Simulation summary

At the PET-OMAD-S+D3(BJ) (machine-learned potential) level, trigonal Zn₃BeS₄ (P3m1, #156) (remark: without LO-TO splitting) shows an ω_max(Γ) of 601 cm-1.